Simulation summary

Calculations on hexagonal Ta4Nb3 in P6/mmm, No. 191 (biaxially strained by -3.6% in the (0001) plane) with PBEsol+DMFT yield a maximum long-time d-shell magnetic moment in the paramagnetic phase of 0.055 μB, a largest instantaneous d-shell magnetic moment of 1.710 μB and a quasiparticle mass enhancement 1/Z of 1.028. Calculations on RhAu in I41/amd with PBEsol+DMFT yield a maximum long-time d-shell magnetic moment in the paramagnetic phase of 0.360 μB, a largest instantaneous d-shell magnetic moment of 1.292 μB and a quasiparticle mass enhancement 1/Z of 1.399.